DFT results

Within r2SCAN meta-GGA, the neutral Cu_{Ge} defect in CuAu8Ge2 in C2/m (supercell size: 33 atoms) is found to have a mean outward displacement of first-shell atoms from the defect site of -0.060 angstrom and a largest atomic shift in the host crystal of 0.177 angstrom. The neutral V_{In} defect (site 4 of 4) in Al2GaIn4N7 in Cm (supercell size: 28 atoms) was studied in HSE06 hybrid DFT, where its mean outward displacement of first-shell atoms from the defect site equals 0.159 angstrom and its largest atomic shift in the host crystal equals 0.254 angstrom. The neutral Ta_{Cr} defect in CrMoTa4 in P4/mmm (supercell size: 24 atoms) was studied in r2SCAN meta-GGA, where its mean outward displacement of first-shell atoms from the defect site equals 0.059 angstrom and its largest atomic shift in the host crystal equals 0.060 angstrom. The neutral V_{Pt} defect (site 2 of 2) in Pt2Ti2S3Se5 in Pm (supercell size: 24 atoms) was studied in r2SCAN+D3(BJ), where its mean outward displacement of first-shell atoms from the defect site equals -0.151 angstrom and its largest atomic shift in the host crystal equals 0.622 angstrom. Within r2SCAN meta-GGA, a neutral Si vacancy (site 1 of 2) in La2AgSi3 in Fmmm (24-atom cell) is found to have a mean outward displacement of first-shell atoms from the defect site of -0.053 angstrom and a largest atomic shift in the host crystal of 0.084 angstrom. A neutral Fe vacancy in Sr3NbFe2O9 in P-3m1 (45-atom cell) was studied in r2SCAN meta-GGA, where its mean outward displacement of first-shell atoms from the defect site equals 0.179 angstrom and its largest atomic shift in the host crystal equals 0.237 angstrom. Within r2SCAN meta-GGA, the neutral Si_{Mn} defect in VMnYSi2 in I-4m2 (supercell size: 25 atoms) (remark: doubtful) is found to have a mean outward displacement of first-shell atoms from the defect site of -0.063 angstrom and a largest atomic shift in the host crystal of 0.246 angstrom. A neutral V vacancy (site 2 of 4) in CaV4O8 in P1 (26-atom cell) was studied in r2SCAN meta-GGA, where its mean outward displacement of first-shell atoms from the defect site equals 0.136 angstrom. Within r2SCAN meta-GGA, the neutral Co_{Fe} defect in CoFeZr4 in I422 (supercell size: 24 atoms) is found to have a mean outward displacement of first-shell atoms from the defect site of 0.004 angstrom and a largest atomic shift in the host crystal of 0.038 angstrom. A neutral Pb vacancy (site 3 of 4) in Pb4Sn3S7 in Cm (42-atom cell) was studied in r2SCAN meta-GGA, where its mean outward displacement of first-shell atoms from the defect site equals 0.103 angstrom and its largest atomic shift in the host crystal equals 0.358 angstrom. A neutral Al-on-Co antisite in TiCo2Al2 in I4/mmm (25-atom cell) was studied in r2SCAN meta-GGA, where its mean outward displacement of first-shell atoms from the defect site equals 0.036 angstrom and its largest atomic shift in the host crystal equals 0.076 angstrom. The neutral V_{Pd} defect (next to 12 Pd) in Pd7Rh in Fm-3m (supercell size: 32 atoms) was studied in r2SCAN meta-GGA, where its mean outward displacement of first-shell atoms from the defect site equals -0.045 angstrom and its largest atomic shift in the host crystal equals 0.045 angstrom. The neutral N_{C} defect (site 1 of 4) in NbHf6C4N3 in Cm (supercell size: 42 atoms) was studied in DFT (PBEsol), where its mean outward displacement of first-shell atoms from the defect site equals 0.013 angstrom and its largest atomic shift in the host crystal equals 0.035 angstrom. The neutral Ni_{Al} defect in AlNiPtLa in R3m (supercell size: 32 atoms) was studied in r2SCAN meta-GGA, where its mean outward displacement of first-shell atoms from the defect site equals -0.035 angstrom and its largest atomic shift in the host crystal equals 0.055 angstrom. Within r2SCAN meta-GGA, a neutral Cu-on-Si antisite (site 1 of 2) in Cu2Si in P-62m (27-atom cell) is found to have a mean outward displacement of first-shell atoms from the defect site of 0.008 angstrom and a largest atomic shift in the host crystal of 0.157 angstrom. The neutral Rh_{Pt} defect in PtRhYSi2 in I-4m2 (supercell size: 25 atoms) was studied in r2SCAN meta-GGA, where its mean outward displacement of first-shell atoms from the defect site equals -0.051 angstrom and its largest atomic shift in the host crystal equals 0.051 angstrom.